Calculated properties

At the DFT (r2SCAN) level, ZnMgRb2F6 (Fm-3m, No. 225) (remark: doubtful) shows a hole effective mass m_h* harmonically averaged over directions of 5.085 m_e.

According to hybrid DFT (HSE06), Rb2CsBr3F6 (C2/m, No. 12) has a hole effective mass m_h* harmonically averaged over directions of 3.219 m_e, a maximum phonon frequency at Γ (simulation cell) of 475.5 1/cm and an energy relative to the composition-weighted average of RbBrF2 and CsBrF2 in their R-3m forms of 0.511 meV per atom.

At the DFT (r2SCAN) level, ZrSnSiGeO7 (P1, No. 1) shows a hole effective mass m_h* harmonically averaged over directions of 2.024 m_e.

According to LDA (VWN), AuSr2As (R3m, No. 160) (remark: doubtful: the gap is so narrow that the bands may be inverted) has a hole effective mass m_h* harmonically averaged over directions of 1.307 m_e.

At the DFT (r2SCAN) level, Hg3PbMg2Se3Te3 (Cm, No. 8) shows a hole effective mass m_h* harmonically averaged over directions of 0.260 m_e.

At the r2SCAN+D4 level, InSr3PO3 (P6_3/mmc, No. 194) (remark: doubtful) shows a hole effective mass m_h* harmonically averaged over directions of 1.018 m_e.

At the hybrid DFT (HSE06) level, SrSiAsP (I2_12_12_1, No. 24) shows a hole effective mass m_h* harmonically averaged over directions of 0.343 m_e and an energy relative to the composition-weighted average of SrSiAs2 and SrSiP2 in their I-42d forms of 6.290 meV per atom.

At the DFT (r2SCAN) level, AgInSnTe4 (I-4) shows a hole effective mass m_h* harmonically averaged over directions of 0.225 m_e.

At the DFT (PBEsol) level, Ca2LaTaO6 (R-3) shows a hole effective mass m_h* harmonically averaged over directions of 2.751 m_e, a G_VRH of 63.00 GPa, a Hill-averaged Young's modulus of 163.2 GPa, a stiffness matrix element C11 of 246.6 GPa and a stiffness matrix element C12 of 114.3 GPa.

According to HLE17, NaRbS (F-43m, No. 216) (remark: doubtful) has a hole effective mass m_h* harmonically averaged over directions of 3.531 m_e.

At the DFT (r2SCAN) level, Al4InSb4As (Cm, No. 8) shows a hole effective mass m_h* harmonically averaged over directions of 0.198 m_e.

According to PBEsol+SOC, SnZrFeLiO6 (R3, No. 146) (remark: not the ground state; doubtful) has a hole effective mass m_h* harmonically averaged over directions of 2.438 m_e.

At the WC level, TiSi2C3 (P3m1, No. 156) (remark: doubtful) shows a hole effective mass m_h* harmonically averaged over directions of 0.742 m_e.

According to TASK, InScS2 (R-3m, No. 166) has a hole effective mass m_h* harmonically averaged over directions of 0.278 m_e.

At the r2SCAN+rVV10 level, Na3H2At (I4/mmm, No. 139) shows a hole effective mass m_h* harmonically averaged over directions of 0.981 m_e.

According to DFT (LDA), Mg2Cd4S3Se3 (P3m1) has a hole effective mass m_h* harmonically averaged over directions of 0.315 m_e.